At the GGA-PBEsol level, an isolated Ru adatom at the A-type step (square microfacet) of Ru(0001), with every third edge site occupied by Zn (remark: the same calculation in r2SCAN+rVV10 missed its lab check on metal adatoms; the adatom is metastable, as it's lower once it enters or rearranges the surface; the added element's arrangement is assumed) shows a step-foot adsorption energy, E_ads = E(slab+atom) − E(slab) − E(atom) of -7.402 eV.
At the RPBE level, a lone copper adatom at a close-packed step on Cu(100) whose edge has tantalum in every second site (remark: the same calculation in r2SCAN+rVV10 missed its lab check on metal adatoms; the added element's arrangement is assumed) shows a step-foot adsorption energy, E_ads = E(slab+atom) − E(slab) − E(atom) of -2.922 eV.